1. rearranged configuration of a-Si3N4 with surface NH2 and NH after HCl adsorption at 6.9 molecules/nm², 1.16 nm² cell: r2SCAN+rVV10 (remark: a rebuilt layer, which a real surface needn't reach; from a provisional projection; one patch of a glass that a learned potential made) mean ICOHP in the unmodified structure for the back bonds to Si that remain intact when surface N binds 1 added H and is lifted -7.52 eV, average ICOHP of the intact N–Si back bonds after modification for a lifted surface N atom bonded to 1 added H -8.58 eV
2. H/Si(100), coverage 3.4 H nm⁻², adsorbed on the clean p(2×2) buckled-dimer reconstruction, 1.18 nm² cell: r2SCAN+rVV10 (remark: from a provisional projection) avg. ICOHP (Si–Si back bonds, intact), before modification, surface Si binding 1 added H -5.59 eV, mean ICOHP of the intact Si–Si back bonds after modification, for surface Si bonded to 1 added H -5.33 eV